Crystal & Symmetry & Functional & Result & lab value \\
\hline
GaAl$_{3}$O$_{6}$ & No. 7 & r2SCAN meta-GGA & density ρ 4.78 g/cm^3; E$_{compound}$ − E$_{competing}$ phases 99 meV/atom; cohesive energy E$_{c}$ 5.97 eV/atom & - \\
BiBO$_{3}$ & No. 14 & r2SCAN meta-GGA & density ρ 6.78 g/cm^3; E$_{compound}$ − E$_{competing}$ phases 0 meV/atom & - \\
Cu$_{2}$HgGeTe$_{2}$S$_{2}$ & No. 42 & r²SCAN+rVV10 & density ρ 6.29 g/cm^3; E$_{compound}$ − E$_{competing}$ phases 80 meV/atom; cohesive energy E$_{c}$ 3.22 eV/atom; N(E$_{F}$) 0.02 per eV per atom & - \\
AlNbN$_{2}$ & No. 186 & r2SCAN meta-GGA & density ρ 5.76 g/cm^3; E$_{compound}$ − E$_{competing}$ phases 249 meV/atom; cohesive energy E$_{c}$ 6.14 eV/atom & - \\
CrFePt2 & P4/mmm & r2SCAN meta-GGA & density ρ 14.55 g/cm^3; E$_{compound}$ − E$_{competing}$ phases 23 meV/atom; cohesive energy E$_{c}$ 5.25 eV/atom; N(E$_{F}$) 0.76 per eV per atom & - \\
Sc$_{4}$Mg$_{23}$ & No. 216 & r2SCAN meta-GGA & density ρ 1.98 g/cm^3; E$_{compound}$ − E$_{competing}$ phases 34 meV/atom; cohesive energy E$_{c}$ 2.04 eV/atom; N(E$_{F}$) 0.50 per eV per atom & - \\
Ru2NbSn & I4/mmm & r2SCAN meta-GGA & density ρ 10.71 g/cm^3; E$_{compound}$ − E$_{competing}$ phases 21 meV/atom; cohesive energy E$_{c}$ 5.89 eV/atom; N(E$_{F}$) 0.42 per eV per atom & - \\
Ga3Mo4Te11 & P321 & r²SCAN+rVV10 & density ρ 6.53 g/cm^3; E$_{compound}$ − E$_{competing}$ phases 12 meV/atom; cohesive energy E$_{c}$ 3.67 eV/atom & - \\
Fe23B6 & Cmmm & r2SCAN meta-GGA & density ρ 7.54 g/cm^3; E$_{compound}$ − E$_{competing}$ phases 34 meV/atom; cohesive energy E$_{c}$ 5.10 eV/atom; N(E$_{F}$) 0.59 per eV per atom & Fe23B6 (cubic, Fm-3m): density = 7.38 g/cm³ \\
Rb$_{2}$Au & No. 164 & r²SCAN+rVV10 & density ρ 3.64 g/cm^3; E$_{compound}$ − E$_{competing}$ phases 79 meV/atom; cohesive energy E$_{c}$ 1.93 eV/atom; N(E$_{F}$) 0.63 per eV per atom & - \\
PbBe3O4 & P-62c & r2SCAN meta-GGA & density ρ 5.97 g/cm^3; E$_{compound}$ − E$_{competing}$ phases 114 meV/atom; cohesive energy E$_{c}$ 5.61 eV/atom & - \\
NbW$_{2}$Se$_{2}$S$_{3}$Cl & No. 6 & r²SCAN+rVV10 & density ρ 7.12 g/cm^3; E$_{compound}$ − E$_{competing}$ phases 26 meV/atom; cohesive energy E$_{c}$ 5.38 eV/atom & - \\
SrPdAs & No. 194 & r²SCAN+rVV10 & density ρ 6.37 g/cm^3; E$_{compound}$ − E$_{competing}$ phases 6 meV/atom; cohesive energy E$_{c}$ 4.22 eV/atom; N(E$_{F}$) 0.61 per eV per atom & - \\
Na$_{3}$LuY$_{2}$(P$_{2}$S$_{6}$)$_{3}$ & No. 4 & r²SCAN+rVV10 & density ρ 3.08 g/cm^3; E$_{compound}$ − E$_{competing}$ phases 2 meV/atom; cohesive energy E$_{c}$ 4.18 eV/atom & - \\
Ag$_{3}$Sn & No. 38 & r2SCAN meta-GGA & density ρ 9.67 g/cm^3; E$_{compound}$ − E$_{competing}$ phases 41 meV/atom; cohesive energy E$_{c}$ 2.93 eV/atom; N(E$_{F}$) 0.25 per eV per atom & Ag3Sn (Cu3Ti type (oP8), Pmmn): density = 9.93 g/cm³ \\
KLiCuTaS$_{4}$ & No. 40 & r2SCAN meta-GGA & density ρ 3.45 g/cm^3; E$_{compound}$ − E$_{competing}$ phases 25 meV/atom; cohesive energy E$_{c}$ 4.46 eV/atom & - \\